a-SiO₂ with an OH site density of 4.1 sites/nm², reaction O-H* + Ta(NMe2)5 → O-Ta(NMe2)4* + HNMe2 (Ta(NMe2)5 = pentakis(dimethylamido)tantalum) at a full inhibitor layer of acetic acid (bound by AcOH + OH* → C2H3O2* + H2O; 3.4 per nm²), 1.45 nm² cell, gas at 10 Pa; transition-state theory on ωB97M-V//r²SCAN+rVV10 (remark: not checked against measurements; one patch of a glass that a learned potential made; the slab has a lower form; with estimated vibrations); log10 of the site-normalised net rate (s⁻¹) at 150 °C, parallel reactions not considered -12.4; log10 of the site-normalised net rate (s⁻¹) at 250 °C, parallel reactions not considered -11.0; log10 of the site-normalised net rate (s⁻¹) at 350 °C, parallel reactions not considered -10.0